[PBE+D3(BJ)] TiSnSe₄ (P2/m), -3% (100) biaxial strain, out-of-plane dimension fixed: D(E) averaged from about 0.2 eV below to about 0.2 eV above EF = 0.263 states/eV per atom, E(ε) − E(0) = 19.19 meV per atom, mean in-plane stress σ∥ (positive = tensile) = -4.481 GPa
[r²SCAN+D3(BJ)] SrAl₄ (I4/mmm), with the lattice vectors of SrGa₄: D(E) averaged from about 0.2 eV below to about 0.2 eV above EF = 0.236 states/eV per atom
[r²SCAN] Nb₅CN₄ (R-3m): D(E) averaged from about 0.2 eV below to about 0.2 eV above EF = 0.399 states/eV per atom
[GGA-PBE] ZrRuNiSi₂ (I-4m2): D(E) averaged from about 0.2 eV below to about 0.2 eV above EF = 0.495 states/eV per atom, intraband plasma frequency ωp (isotropic average) = 4.458 eV, intraband plasma energy for polarisation parallel to the basal plane = 3.841 eV, Drude plasma frequency for light polarized along c = 5.487 eV, directionally averaged resistivity–mean free path product = 12.61 10⁻¹⁶ Ω m², in-plane ρλ product = 15.87 10⁻¹⁶ Ω m²
[GFN1-xTB (tight binding)] SnSi₄C₃Ge₂ (R3m), pressure: 4.5 GPa: D(E) averaged from about 0.2 eV below to about 0.2 eV above EF = 0.133 states/eV per atom
[revPBE] Ga₃NSb₂ (I-4m2): D(E) averaged from about 0.2 eV below to about 0.2 eV above EF = 0.321 states/eV per atom
[TPSS] Fe₂CoPt (Pmmm): D(E) averaged from about 0.2 eV below to about 0.2 eV above EF = 0.993 states/eV per atom, mean Fermi velocity ⟨vF⟩ = 3.093 10⁵ m/s, spin polarization around the Fermi energy = -62.99 %, maximum site-projected spin moment = 2.694 μB
[WC] ZrWTe₈ (P422): D(E) averaged from about 0.2 eV below to about 0.2 eV above EF = 0.290 states/eV per atom
[vdW-DF-C09] zirconium nitride (P6₃/mmc): D(E) averaged from about 0.2 eV below to about 0.2 eV above EF = 0.269 states/eV per atom
[r²SCAN] MoCoCuAl₆ (I4mm): D(E) averaged from about 0.2 eV below to about 0.2 eV above EF = 0.440 states/eV per atom
[GGA-PBEsol] Nb₆PtAu (Pm-3), -2.4% (001) biaxial strain, out-of-plane dimension fixed: D(E) averaged from about 0.2 eV below to about 0.2 eV above EF = 1.133 states/eV per atom
[GGA-PBE] C15 TaCo₂ (Fd-3m), [001] axis strained by +3.6%, remaining dimensions unchanged: D(E) averaged from about 0.2 eV below to about 0.2 eV above EF = 1.459 states/eV per atom, spin polarization around the Fermi energy = -28.69 %, maximum site-projected spin moment = 0.436 μB, E(ε) − E(0) = 17.93 meV per atom, uniaxial stress (tension positive) = 12.17 GPa
[revTPSS] Pt₃Fe (R-3m): D(E) averaged from about 0.2 eV below to about 0.2 eV above EF = 0.945 states/eV per atom, mean Fermi velocity ⟨vF⟩ = 4.552 10⁵ m/s, spin polarization around the Fermi energy = -1.75 %, maximum site-projected spin moment = 2.965 μB; vs experiment: Pt3Fe (Cu3Au type, Pm-3m): ordered moment 3.3 μB (for Fe, 0 K, saturation moment)
[GGA-PBEsol] Mn3InC (Pm-3m): D(E) averaged from about 0.2 eV below to about 0.2 eV above EF = 0.874 states/eV per atom, spin polarization around the Fermi energy = -35.88 %, maximum site-projected spin moment = 1.474 μB, intraband plasma frequency ωp (isotropic average) = 3.302 eV, directionally averaged resistivity–mean free path product = 11.54 10⁻¹⁶ Ω m²
[GFN1-xTB (tight binding)] ordered Si₀.₅Ge₀.₅ (P6₃/mmc): D(E) averaged from about 0.2 eV below to about 0.2 eV above EF = 0.495 states/eV per atom, mean Fermi velocity ⟨vF⟩ = 6.308 10⁵ m/s, relative energy vs. the P-6m2 polymorph = 364.4 meV per atom
[LDA] tetragonal titanium hydride: D(E) averaged from about 0.2 eV below to about 0.2 eV above EF = 0.431 states/eV per atom